Simulation summary

r2SCAN+U run on triclinic Co2Bi11O20 (P1) finished: E_above_hull = 53 meV atom⁻¹, ρ_calc = 8.59 g/cm³, formation energy with SOC = -1.146 eV atom⁻¹
r2SCAN run on orthorhombic Pt2Rh3Cr (Cmmm) finished: orbital-resolved DOS at E_F for Cr 3d (eV⁻¹ per Cr atom) = 0.99, orbital-resolved DOS at E_F for Rh 4d (eV⁻¹ per Rh atom) = 1.27, orbital-resolved DOS at E_F for Pt 5d (eV⁻¹ per Pt atom) = 0.94
r2SCAN run on tetragonal BiPd2LaSb (P4/nmm) finished: ρλ along the worst axis = 28.8 ×10⁻¹⁶ Ω m²
r2SCAN + SOC run on cubic RhBaKH6 (F-43m) finished: split-off energy Δ_so = 0.19 eV, spin splitting of the valence band = 0.00 meV, CB spin splitting = 0.00 meV
r2SCAN+rVV10 run on monoclinic Sn2LiIBr4 (C2/m) finished: formation energy from the elements = -1.0 eV atom⁻¹
r2SCAN run on rhombohedral Ga6ZnAg8 (R-3) finished: d_NN(Ga–Ga) = 2.59 Å, distance between the nearest silver and gallium atoms = 2.61 Å, distance between the nearest silver and zinc atoms = 2.77 Å
r2SCAN run on hexagonal GaTaTi2C2 (P6_3/mmc) finished: occupied Ga 4p band center relative to the Fermi level = -2.58 eV, number of electrons in occupied 2p states per C atom = 3.3, occupied C 2p band center relative to the Fermi level = -4.26 eV
r2SCAN+rVV10 run on monoclinic LaTlSiS4 (P2_1) finished: electron DOS mass m_de = 1.0 m₀, effective conduction band density of states (300 K) = 2.6e+19 cm^-3, energy of the next conduction band above the lowest one = 0.49 eV, hole effective mass = 1.1 m₀, valence-band density-of-states effective mass = 4.8 m₀, N_V (300 K) = 2.6e+20 cm^-3
r2SCAN run on monoclinic ZnCd2CaO4 (P2/m) finished: distance between the nearest zinc and oxygen atoms = 2.06 Å, distance between the nearest cadmium and oxygen atoms = 2.28 Å, distance between the nearest calcium and oxygen atoms = 2.30 Å
r2SCAN run on trigonal AlZnYGe2 (P3m1) finished: imaginary part of the interband dielectric function at 3 eV = 23, imaginary part of the interband dielectric function at 5 eV = 12
r2SCAN+rVV10 run on Cs3GeSe3 (C2/m) finished: number of electrons in occupied 5p states per Cs atom = 6.0, occupied Cs 5p band center relative to the valence band maximum = -8.28 eV, number of electrons in occupied 4s states per Ge atom = 1.3, occupied Ge 4s band center relative to the valence band maximum = -8.66 eV, number of electrons in occupied 4p states per Ge atom = 2.3, number of electrons in occupied 4p states per Se atom = 5.0
r2SCAN run on tetragonal ZnRh2Zr (P4/mmm) finished: calculated band gap = 0.0 eV
r2SCAN+rVV10 run on Tl3Y2SbSe6 (C2/m) finished: hole effective mass at 7 degrees from the crystallographic c direction = 0.28 m₀, m_h at 7° to the (100) plane normal = 0.50 m₀, hole mass along the b-axis = 0.55 m₀
r2SCAN + SOC run on In3O3(PO4) (R3m) finished: spin splitting of the valence band = 0.00 meV, CB spin splitting = 0.00 meV
r2SCAN run on triclinic VGa3Li2O8 (P1) finished: distance between the nearest vanadium and oxygen atoms = 1.71 Å, distance between the nearest gallium and oxygen atoms = 1.78 Å, distance between the nearest lithium and oxygen atoms = 1.89 Å
r2SCAN run on orthorhombic InAc2LiS5 (Cmc2_1) finished: formation energy from the elements = -1.9 eV atom⁻¹
r2SCAN+rVV10 run on orthorhombic NiLaBaS3 (Cmcm) finished: absolute value of the nuclear quadrupole coupling constant of lanthanum = 38.2 MHz, highest zero-field quadrupole resonance frequency of the La nuclei = 8.16 MHz, EFG V_zz (Ni) = -17.9 ×10²¹ V/m², EFG asymmetry parameter η at the Ni site = 0.29, absolute value of the nuclear quadrupole coupling constant of nickel = 70.2 MHz, highest zero-field quadrupole resonance frequency of the Ni nuclei = 35.6 MHz
r2SCAN run on cubic InIr3B (Pm-3m) finished: imaginary part of the interband dielectric function at 0.5 eV = 18, imaginary part of the interband dielectric function at 0.75 eV = 13, imaginary part of the interband dielectric function at 1 eV = 13, imaginary part of the interband dielectric function at 1.25 eV = 14, imaginary part of the interband dielectric function at 1.5 eV = 25, imaginary part of the interband dielectric function at 2 eV = 21
r2SCAN+rVV10 run on cubic TiInAg3Se4 (P-43m) finished: distance between the nearest titanium and selenium atoms = 2.44 Å, distance between the nearest silver and selenium atoms = 2.64 Å, distance between the nearest indium and selenium atoms = 3.01 Å
r2SCAN run on rhombohedral UCr3Na3Se8 (R-3m) finished: E_above_hull = 31 meV atom⁻¹, E_coh = 3.79 eV atom⁻¹, ρ_calc = 5.28 g/cm³, formation energy with SOC = -1.169 eV atom⁻¹
r2SCAN+rVV10 run on monoclinic C12H8Ca2O6 (P2_1/c) finished: formation energy from the elements = -0.9 eV atom⁻¹
r2SCAN+U run on Li2Fe2TiO5 (P1) finished: E_above_hull = 45 meV atom⁻¹, ρ_calc = 4.57 g/cm³
r2SCAN run on tetragonal Ga2Ir3Ta (P4/mmm) finished: bare conduction-electron plasma energy E_p = 6.06 eV, energy of the lowest plasmon mode = 22.96 eV, total solar absorptance of an opaque surface = 45 %, daylight transmittance of a 10 nm film = 20 %, hyperbolic window width = 0.00 eV, mean ε2 over 800–2500 nm (interband only, no Drude term) = 12
r2SCAN run on monoclinic Sc3PSe2 (C2/m) finished: orbital-resolved DOS at E_F for Sc 3d (eV⁻¹ per Sc atom) = 0.84, orbital-resolved DOS at E_F for P 3p (eV⁻¹ per P atom) = 0.039, orbital-resolved DOS at E_F for Se 4p (eV⁻¹ per Se atom) = 0.065
r2SCAN run on KCa2TcN4 (Pmn21) finished: ⟨V_Bader⟩(K) = 19.4 Å3, ⟨V_Bader⟩(Ca) = 13.9 Å3, ⟨V_Bader⟩(Tc) = 12.5 Å3, ⟨V_Bader⟩(N) = 19.6 Å3
r2SCAN run on orthorhombic InPtBa2 (Amm2) finished: imaginary part of the interband dielectric function at 0.5 eV = 47, imaginary part of the interband dielectric function at 0.75 eV = 27, imaginary part of the interband dielectric function at 1 eV = 21, imaginary part of the interband dielectric function at 1.25 eV = 17, imaginary part of the interband dielectric function at 1.5 eV = 14, imaginary part of the interband dielectric function at 2 eV = 14
r2SCAN+rVV10 run on orthorhombic MgRb2IBr3 (Immm) finished: formation energy from the elements = -1.7 eV atom⁻¹
r2SCAN shifted to the HSE06 gap run on orthorhombic Cu5YS4 (Immm) finished: zero-frequency electronic refractive index = 2.98, electronic dielectric constant = 8.87, optical constant n at 589 nm = 3.27, zero-frequency electronic birefringence Δn(0) = 0.274, Δn(589 nm) = 0.305, direct absorption edge (α = 1 μm⁻¹) = 1.39 eV
r2SCAN run on cubic Rh7Sb (Fm-3m) finished: optical absorption per unit volume of a small spherical particle in water between 400 and 700 nm = 11 μm²/μm³, optical absorption per unit volume of a small spherical particle in water between 700 and 1350 nm = 2.4 μm²/μm³
r2SCAN run on monoclinic Sn2MnNa2S6 (C2/m) finished: ⟨V_Bader⟩(Na) = 9.6 Å3, ⟨V_Bader⟩(Mn) = 11.7 Å3, ⟨V_Bader⟩(Sn) = 14.4 Å3, ⟨V_Bader⟩(S) = 30.4 Å3
r2SCAN+rVV10 run on Ca8Bi5At (I-4) finished: EFG V_zz (At) = 1.87 ×10²¹ V/m², EFG asymmetry parameter η at the At site = 0.00
r2SCAN+U run on trigonal Ni2MgTl3F9 (P-3m1) finished: ⟨V_Bader⟩(Tl) = 23.3 Å3, ⟨V_Bader⟩(Mg) = 4.6 Å3, ⟨V_Bader⟩(Ni) = 8.8 Å3, ⟨V_Bader⟩(F) = 12.5 Å3